Simulation summary

Task: estimate the vdW-DF2 result for SiO2 (space group P6222) (-0.5% uniaxial strain along [0001]).
Answer: strain energy E<sub>s</sub> 0.088 meV atom⁻¹ and σ (uniaxial, tension positive) -0.384 GPa

Task: estimate the PBEsol result for tetragonal ZrZnCu<sub>2</sub>S<sub>4</sub> (space group I-42m) (uniaxial strain ∥ [001]: -2.25%).
Answer: strain energy E<sub>s</sub> 1.216 meV atom⁻¹ and σ (uniaxial, tension positive) -0.842 GPa

Q: What does MACE-MPA-0+D3(BJ) (machine-learned potential) give for InGaS2 (space group P-6m2) (+3% biaxial strain in the (0001) plane)?
A: The strain energy E<sub>s</sub> is 13.80 meV atom⁻¹ and the mean biaxial stress (tension positive) is 2.851 GPa.

Q: What does PET-OMAD-S (machine-learned potential) give for cubic TiSc<sub>3</sub>N<sub>4</sub> (space group Pm-3m) (+1.5% isotropic strain within the (110) plane)?
A: The strain energy E<sub>s</sub> is 7.786 meV atom⁻¹ and the mean biaxial stress (tension positive) is 7.474 GPa.

Q: What does PET-OMAD-S (machine-learned potential) give for MgCr6Al2GaAs3 (space group P-6m2) (-1% biaxial strain in the (0001) plane)?
A: The strain energy E<sub>s</sub> is 3.189 meV atom⁻¹ and the mean biaxial stress (tension positive) is -3.799 GPa.

Q: What does optB88-vdW give for orthorhombic ordered LaCl<sub>1.5</sub>I<sub>1.5</sub> (space group Amm2) ([100] axis strained by +1.5%, remaining dimensions unchanged)?
A: The strain energy E<sub>s</sub> is 1.172 meV atom⁻¹ and the σ (uniaxial, tension positive) is 0.739 GPa.

Task: estimate the SevenNet-0 (machine-learned potential) result for monoclinic BiBa<sub>2</sub>SbS<sub>6</sub> (space group C2/m) (uniaxial strain ∥ [100]: +4.5%).
Answer: strain energy E<sub>s</sub> 6.521 meV atom⁻¹ and σ (uniaxial, tension positive) 1.740 GPa

Task: estimate the r²SCAN+rVV10 result for O1-NiO2 (space group P-3m1) (-1.5% biaxial strain in the (0001) plane).
Answer: strain energy E<sub>s</sub> 6.593 meV atom⁻¹ and mean biaxial stress (tension positive) -7.431 GPa

Q: What does PET-OMAD-S (machine-learned potential) give for Al8P7As (space group R3m) (+1.5% biaxial strain in the (0001) plane)?
A: The strain energy E<sub>s</sub> is 4.996 meV atom⁻¹ and the mean biaxial stress (tension positive) is 2.516 GPa.

Q: What does SCAN give for CsCl-type caesium iodide (space group Pm-3m) (under biaxial strain of -3.6% in the (110) plane, other dimensions fixed)?
A: The strain energy E<sub>s</sub> is 13.98 meV atom⁻¹ and the mean biaxial stress (tension positive) is -1.401 GPa.

Task: estimate the PET-OMat-S (machine-learned potential) result for a free-standing 2D crystal of ordered Hf<sub>0.5</sub>Ti<sub>0.5</sub>SSe (biaxial strain ε<sub>∥</sub> = +6%).
Answer: strain energy E<sub>s</sub> 62.20 meV atom⁻¹ and mean in-plane 2D stress (positive = tensile) 3.894 N/m

Task: estimate the PBE result for trigonal Cd2AsBr (space group P3m1) ((0001)-plane biaxial strain: +1%, cell clamped out of plane).
Answer: strain energy E<sub>s</sub> 1.577 meV atom⁻¹ and mean biaxial stress (tension positive) 0.778 GPa

Task: estimate the r2SCAN result for pyrite platinum diphosphide (under biaxial strain of +3% in the (001) plane, other dimensions fixed).
Answer: strain energy E<sub>s</sub> 40.22 meV atom⁻¹ and mean biaxial stress (tension positive) 12.83 GPa

Q: What does r2SCAN give for w-boron nitride (uniaxial strain ∥ [0001]: +0.5%)?
A: The strain energy E<sub>s</sub> is 0.419 meV atom⁻¹ and the σ (uniaxial, tension positive) is 5.183 GPa.

Task: estimate the rev-vdW-DF2 result for monoclinic SnTl<sub>2</sub>Te<sub>3</sub> (space group C2/m) (-1.2% isotropic strain within the (001) plane).
Answer: strain energy E<sub>s</sub> 1.528 meV atom⁻¹ and mean biaxial stress (tension positive) -0.585 GPa

Task: estimate the Tersoff (force field) result for 2H-carborundum (space group P6<sub>3</sub>mc) (uniaxial strain ∥ [0001]: -1%).
Answer: strain energy E<sub>s</sub> 1.778 meV atom⁻¹ and σ (uniaxial, tension positive) -5.676 GPa